We ran DFT (r2SCAN) on B₁₆MoOs₂Re₂Ti₁₁ (space group Pmm2, No. 25) and found that its mass per unit volume is 7.96 g/cm³, its formation energy with respect to competing phases is 18 meV per atom, its E_coh per atom is 6.82 eV per atom and its Fermi-level density of states is 0.16 per eV per atom.
We ran DFT (r2SCAN) on Ba₄O₁₂PbSnTi₂ (space group P4/mmm, No. 123) and found that its mass per unit volume is 7.01 g/cm³, its formation energy with respect to competing phases is 6 meV per atom and its E_coh per atom is 5.68 eV per atom.
We ran DFT (r2SCAN) on MnN₃Nb₃ (space group Pm3̄m, No. 221) and found that its mass per unit volume is 7.64 g/cm³, its formation energy with respect to competing phases is 195 meV per atom, its E_coh per atom is 6.22 eV per atom and its Fermi-level density of states is 0.27 per eV per atom.
When CuTe₄Zr₅ (space group P6̄m2, No. 187) is calculated with r2SCAN+rVV10, the mass per unit volume is 7.43 g/cm³, the formation energy with respect to competing phases is 143 meV per atom, the E_coh per atom is 5.16 eV per atom and the Fermi-level density of states is 0.25 per eV per atom.
When O2Ti (phase not stated) is measured, the density is 4 g/cm³ and the cohesive energy is 1913 kJ/mol (standard enthalpy of atomisation at 298 K). We ran DFT (r2SCAN) on O₂Ti (space group I4/mmm, No. 139) and found that its mass per unit volume is 3.73 g/cm³, its formation energy with respect to competing phases is 44 meV per atom and its E_coh per atom is 6.74 eV per atom.
We ran DFT (r2SCAN) on GaN₄TaZn₂ (space group Pmn2₁, No. 31) and found that its mass per unit volume is 7.43 g/cm³, its formation energy with respect to competing phases is 2 meV per atom and its E_coh per atom is 4.79 eV per atom.
We ran DFT (r2SCAN) on BaLaFe2O5 (space group P4/mmm) and found that its mass per unit volume is 6.44 g/cm³, its formation energy with respect to competing phases is 19 meV per atom and its E_coh per atom is 5.82 eV per atom.
We ran DFT (PBEsol) on CTa₂Ti (space group P4/nmm, No. 129) and found that its mass per unit volume is 12.34 g/cm³ and its Fermi-level density of states is 0.74 per eV per atom.
When HfInPd₂ (space group Fm3̄m, No. 225) is calculated with DFT (r2SCAN), the mass per unit volume is 11.99 g/cm³, the formation energy with respect to competing phases is -26 meV per atom, the E_coh per atom is 4.97 eV per atom and the Fermi-level density of states is 0.55 per eV per atom.
We ran DFT (r2SCAN) on ScNiAl (space group Cmcm) and found that its mass per unit volume is 4.71 g/cm³, its formation energy with respect to competing phases is 24 meV per atom, its E_coh per atom is 4.71 eV per atom and its Fermi-level density of states is 0.60 per eV per atom.
When 2H-BaNiO3 (space group P63/mmc) is calculated with DFT (r2SCAN), the mass per unit volume is 6.14 g/cm³ and the E_coh per atom is 5.00 eV per atom.
When MgNZr₃ (space group P3m1, No. 156) is calculated with DFT (r2SCAN), the mass per unit volume is 5.38 g/cm³, the formation energy with respect to competing phases is 91 meV per atom, the E_coh per atom is 5.46 eV per atom and the Fermi-level density of states is 0.68 per eV per atom.